DFT results

| formula | space group | case | method | remark | highest-frequency Γ mode without LO–TO splitting [cm-1] |
|---|---|---|---|---|---|
| ordered BaTe0.75Se0.25 | Pm-3m | - | GGA-PBEsol | without LO-TO splitting | 113 |
| Ba2TaSnO6 | P4/mmm | - | MACE-MPA-0 (machine-learned potential) | without LO-TO splitting | 553 |
| ZrNi2P2 | I4/mmm | -1% biaxial strain in the (100) plane | CHGNet 0.3.0 (machine-learned potential) | without LO-TO splitting | 333 |
| Ti2NbTe2 | I4/mmm | - | r²SCAN+D3(BJ) | without LO-TO splitting | 260 |
| NiPtAl2 | P4/mmm | -1.6% uniaxial strain along [001] | r²SCAN | without LO-TO splitting | 342 |
| AlScIn2N4 | P2/m | - | PET-OMAD-S (machine-learned potential) | without LO-TO splitting | 621 |
| BaMgGe | Pnma | - | SevenNet-0 (machine-learned potential) | without LO-TO splitting | 193 |
| ordered MgS0.5Te0.5 | P3m1 | - | GGA-PBEsol | without LO-TO splitting | 361 |
| Zr2MoRu | Fm-3m | - | PET-OMAD-S (machine-learned potential) | without LO-TO splitting | 198 |
| La2CdO2 | I4/mmm | on the lattice of La2ZnO2 | GGA-PBEsol | without LO-TO splitting | 401 |
| CsGeSbI6 | P312 | - | LDA | doubtful: it relaxed to a cell whose proportions differ from the given one's by over 8%; without LO-TO splitting | 169 |
| Al6As5Sb | P-4m2 | at 1 GPa | r²SCAN | without LO-TO splitting | 391 |
| AgInGeO4 | I-4 | - | MACE-MPA-0 (machine-learned potential) | without LO-TO splitting | 727 |
| ScMn2Si2 | I4/mmm | - | PET-OMat-S (machine-learned potential) | without LO-TO splitting | 461 |
| CaLaRhNi | Amm2 | - | GGA-PBEsol | without LO-TO splitting | 203 |
| CF5NS2 | P-1 | at 3 GPa | r²SCAN+D3(BJ) | without LO-TO splitting | 1985 |
| AuIrO2 | P63/mmc | - | LDA+U | without LO-TO splitting | 670 |
| HfNbTiN3 | P312 | - | PET-OMat-S (machine-learned potential) | without LO-TO splitting | 550 |
| CaMg5P4 | P-3m1 | - | SG4 | without LO-TO splitting | 345 |
| Mg4Rh3Ir | R-3m | - | PET-OMat-S (machine-learned potential) | without LO-TO splitting | 312 |
| CsScSe2 | C2/c | - | GGA-PBEsol | without LO-TO splitting | 364 |
| LaRhH6 | R-3m | - | GGA-PBEsol | without LO-TO splitting | 1947 |
| AlIn3Te4 | Pm-3m | - | HSE | without LO-TO splitting | 125 |
| germanium monosulfide | P3m1 | +2% biaxial strain in the (0001) plane, other dimensions held | r²SCAN+rVV10 | without LO-TO splitting | 363 |
| PtIn2 | Fm-3m | +4.5% shear strain between [110] and [001] | GGA-PBEsol | without LO-TO splitting | 145 |
| silver(III) oxide | Fdd2 | -3% biaxial strain in the (100) plane, other dimensions held | GGA-PBEsol | without LO-TO splitting | 614 |
| Al4N3P | Cm | +0.75% shear strain between [010] and [100] | r²SCAN | without LO-TO splitting | 661 |
| Ag5Y | P4/mmm | - | MACE-MPA-0 (machine-learned potential) | without LO-TO splitting | 134 |
| NaBrF2 | P63/mmc | at 16 GPa | GGA-PBEsol | without LO-TO splitting | 615 |
| CrAlSe3 | Cmc21 | - | rVV10 | without LO-TO splitting | 389 |
| KLi4NBr2 | R-3m | - | HSE | without LO-TO splitting | 699 |
| Zr2Co2FeNi | C2/m | - | r²SCAN | without LO-TO splitting | 312 |